DFT results

Compound & Space group & System & Method & Remark & Result \\
\hline
TaMo$_{2}$TiSi$_{4}$ & Pmm2, no. 25 & vanadium substitutional on Mo (next to 2 Mo, 6 Si and 4 Ta), 1 in 8 & r²SCAN & - & ΔE$_{sub}$ -0.31 eV \\
Ga$_{8}$AgMg$_{2}$ & P4/mmm, no. 123 & $\mathrm{V_{Ga}}^{0}$ (site 2 of 3), 33-atom cell & PBEsol & - & electronic density of states near the Fermi level (within about 0.4 eV) 0.370 states/eV per atom \\
Rb2AgNbS4 & Fddd & (100) surface, 5.8 Å film & PBEsol & - & calculated bandgap 0.31 eV \\
Co$_{3}$RhMn$_{4}$ & I4/mmm, no. 139 & (100)-oriented surface, 6.1 Å film & HSE06 & doubtful: it includes the strain energy of another functional's geometry & surface energy 1.27 J/m^2 \\
Ge$_{2}$N$_{2}$S & Cmc2$_{1}$, no. 36 & - & AK13 & - & electron band mass 0.48 m_e \\
CaSrNI & P6$_{3}$mc, no. 186 & - & r²SCANh & - & calculated maximum gap around the Fermi energy 3.196 eV; calculated ε(lowest unoccupied) − ε(highest occupied) 3.196 eV \\
Al$_{2}$MgB$_{6}$ & P6/mmm, no. 191 & (10-10)-oriented surface, 13.6 Å film & r²SCAN & doubtful & workfunction 5.13 eV \\
FeCr$_{3}$Mn$_{2}$O$_{8}$ & R-3m, no. 166 & $\mathrm{V_{O}}^{0}$ (next to 3 Cr and 1 Mn), 28-atom cell & PBEsol & - & net μ$_{spin}$ per cell 4 μB; highest spin magnetic moment among all atomic sites 3.948 μB \\
Mn2Fe2Co3 & I4/mmm & (101) surface, 8.2 Å film & PBEsol & doubtful & workfunction 4.23 eV \\
YPd2Al3 & P6/mmm & Ni substituting for Al, 1 in 18 & r²SCAN & - & unit-cell edge length a 5.337 angstrom; c 4.212 angstrom; ⟨d$_{NN}$⟩ (dopant site, 8-fold coordination) 2.577 angstrom; change in average atomic volume -0.871 % \\
In2Al2NP3 & Amm2 & - & PBEsol & - & cell volume per atom 19.8 Å^3/atom \\
VB & Pnma, no. 62 & (001)-oriented surface, 8.5 Å film & r²SCAN-L & - & electronic density of states near the Fermi level (within about 0.2 eV) 0.607 states/eV per atom \\